{"compound": "tetragonal Mg8Ir2MnCu intermetallic", "space_group": "P422", "method": "LAK", "remark": "not the ground state", "density of electronic states g(E) within roughly 0.4 eV on either side of the Fermi level [states/eV per atom]": 0.413, "spin polarisation in the vicinity of the Fermi level [%]": -21.24, "largest atomic spin magnetic moment [Bohr magnetons]": 4.123}
{"compound": "monoclinic magnesium silver indium telluride MgAgInTe3", "space_group": "Cm", "method": "HSE06", "E_form [eV/atom]": -0.6}
{"compound": "orthorhombic Co3Pt3Ni2 intermetallic", "space_group": "Fmmm", "method": "LDA", "total magnetic moment per atom [μ_B/atom]": 1.0}
{"compound": "orthorhombic copper bismuth zirconium sulfide CuBiZrS4", "space_group": "Imma", "system": "at 2 gigapascals", "method": "r2SCAN", "length of lattice vector a [Å]": 7.458, "cell length b [Å]": 7.527, "lattice parameter c [Å]": 10.84, "crystal density [g/cm³]": 5.369, "avg. NN distance rNN [Å]": 2.412, "shortest Zr–neighbor distance in the first coordination shell [Å]": 2.551}
{"compound": "triclinic PtS2Cl6", "space_group": "P-1", "system": "at 6 gigapascals", "method": "N12", "computed VBM–CBM gap [eV]": 1.6}
{"compound": "tetragonal In5N2As3", "space_group": "I-4m2", "method": "r2SCAN+D3(BJ)-ATM", "V/N [A^3/atom]": 22}
{"compound": "tetragonal titanium zinc germanide Ti2ZnGe", "space_group": "I4/mmm", "method": "MACE-MPA-0 (machine-learned potential)", "remark": "without LO-TO splitting", "top zone-centre optical mode [1/cm]": 256}
{"compound": "trigonal Rb2KAt3", "space_group": "P-3m1", "method": "PBEsol", "c13 [GPa]": 8.75, "c33 [GPa]": 13.72, "c44 [GPa]": 8.52, "Poisson's ratio from the Hill-averaged bulk and shear moduli": 0.299, "longitudinal sound velocity vl (polycrystalline) [km s⁻¹]": 1.902, "transverse acoustic velocity vT in polycrystalline form [km s⁻¹]": 1.019}
{"compound": "tetragonal ordered Mg0.5Cd0.25Zn0.25Te", "space_group": "I-42m", "method": "PBEsol", "E_form [eV/atom]": -0.6}
{"compound": "orthorhombic scandium germanide ScGe", "space_group": "Cmcm", "system": "+1.6% (001) biaxial strain, out-of-plane dimension fixed", "method": "r2SCAN", "density of electronic states g(E) within roughly 0.2 eV on either side of the Fermi level [states/eV per atom]": 0.474, "mean Fermi velocity ⟨vF⟩ [10⁵ m/s]": 4.734, "strain energy Es [meV/atom]": 7.101, "avg. in-plane stress (+ = tension) [GPa]": 3.520}
{"compound": "WNi4", "space_group": "R-3m", "system": "on the lattice of WPd4", "method": "PBEsol+DMFT", "computed VBM–CBM gap [eV]": 0.0}
{"compound": "tetragonal Pt4Pd6LiAu intermetallic", "space_group": "I4/mmm", "method": "LDA", "density of electronic states g(E) within roughly 0.4 eV on either side of the Fermi level [states/eV per atom]": 1.322}
{"compound": "MoSi2-type Au2Al", "space_group": "I4/mmm", "system": "uniaxial strain ε = +1.6% along [110]", "method": "HSE06", "remark": "doubtful: the k-mesh, or the interpolation on it, may be too coarse; without LO-TO splitting", "top zone-centre optical mode [1/cm]": 213}
{"compound": "tetragonal cesium silver osmium oxide CsAgOsO4", "space_group": "I-4", "method": "MACE-MPA-0 (machine-learned potential)", "bulk modulus B [GPa]": 17}
{"compound": "AuAlS2", "space_group": "R-3m", "method": "r2SCAN", "E_form [eV/atom]": -0.9}
{"compound": "orthorhombic potassium palladium selenide K2PdSe2", "space_group": "Immm", "method": "PBEsol", "wavenumber of the lowest-lying optical phonon at the Brillouin zone centre (negative if imaginary) [1/cm]": 64.40}